Computed values

α-cristobalite SiO2(101) with a single-silanol density of 4.9 nm⁻², band of the Si-O stretch of OH bonded to Si (mixed with the bend of OH bonded to Si; motion of the slab's own bonds; 9 modes per cell) at the reacting site before the step O-H* + Hf(OMe)4 → O-Hf(OMe)3* + MeOH, cell area 1.6 nm²; r²SCAN+rVV10 (remark: such values missed their lab check in r2SCAN+rVV10); harmonic freq. (intensity-weighted avg.): 920 cm^-1; ω_harm (D in place of H): 866 cm^-1